compound & case & theory & remark & result \\
\hline
oxygen interstitial close to the amorphous Al₂O₃/amorphous InGaZn₄O₇ interface & 0.1 Å into the amorphous Al2O3 from interface 1, bonded to 2 O at charge +2, bonded to 2 Al + 3 Zn at charge -2 & r2SCAN & one site in one model; a metastable level in HSE06; the glass itself may hold the carrier; the defect moves or rebonds away from this site; not converged with the cell's size; its depth differs with its charge; the same calculation in HSE06 missed its lab check & E_t − E_v (+2/-1), a-InGaZn₄O₇ 0.14 eV \\
N_O near the a-HfO₂/a-InGaZn₄O₇ interface & 4.0 Å into the amorphous InGaZn4O7 from interface 2, at a site bonded to 1 Ga + 2 Zn & r2SCAN & one site in one model; the glass itself may hold the carrier; not converged with the cell's size; the same calculation in HSE06 missed its lab check & E_t − E_v (+2/0), a-InGaZn₄O₇ 1.00 eV; E_t − E_v (0/-1), a-InGaZn₄O₇ 1.28 eV \\